Calculated properties

| compound | space group | functional | net moment [μB per atom] |
|---|---|---|---|
| Ba(BrO3)2 | C2/c, no. 15 | DFT (PBE) | 0.0 |
| Na2BaSn intermetallic | P63mc, no. 186 | hybrid DFT (HSE06) | 0.0 |